bare (110)-oriented GaAs surface, recoil ejection of As from the surface, θ = 50° from the outward normal, φ random over open azimuths, highest atom As with 3 As-Ga surface bonds, 1.35 nm² cell, T = 0 K | r2SCAN molecular dynamics (remark: not checked against measurements; it probably has to squeeze past another atom; a weaker kick sends it skimming sideways, and might free it in the end; from the kinematics of one elastic head-on hit from behind, so not a sputtering threshold) | minimum He ion energy to give the threshold recoil: 50.9 eV | minimum Ne ion energy to give the threshold recoil: 14.7 eV | minimum Ar ion energy to give the threshold recoil: 10.8 eV | minimum Kr ion energy to give the threshold recoil: 9.83 eV | minimum Xe ion energy to give the threshold recoil: 10.6 eV | minimum electron energy to give the threshold recoil: 266 keV
surface obtained by adding 18.2 H atoms per nm² to bare Cu(111), recoil ejection of Cu from the surface, Cu kicked along the outward surface normal, bonded to the surface by 9 Cu-Cu and 3 Cu-H bonds, 0.85 Å beneath the topmost atom, 0.66 nm² supercell, T = 0 K | r2SCAN molecular dynamics (remark: this method missed its lab check on differences between elements' cohesive energies; it probably has to squeeze past another atom; from the kinematics of one elastic head-on hit from behind, so not a sputtering threshold) | minimum He ion energy to give the threshold recoil: 25.1 eV | minimum Ne ion energy to give the threshold recoil: 7.65 eV | minimum Ar ion energy to give the threshold recoil: 5.90 eV | minimum Kr ion energy to give the threshold recoil: 5.70 eV | minimum Xe ion energy to give the threshold recoil: 6.37 eV | minimum electron energy to give the threshold recoil: 142 keV